Calculated properties

At the PBEsol level, tetragonal CdSnSb2 (cadmium tin antimonide) (I-42d, No. 122) (+2.4% biaxial strain in the (100) plane, other dimensions held) (remark: without LO-TO splitting) shows a top zone-centre optical mode of 166 cm^-1.

According to HSE06, orthorhombic TaWMo2P4 (tantalum tungsten molybdenum phosphide) (Fmm2, No. 42) has a computed energy band gap of 0.00 eV.

According to LDA, Mg2BrI3 (Pm) has a volume per atom of 30.6 Å³/atom.

At the PBEsol level, cubic Mg-Ag-Sn compound MgAg4Sn (F-43m, No. 216) (on the lattice of MgCu4Sn) (remark: without LO-TO splitting) shows a top zone-centre optical mode of 472 cm^-1.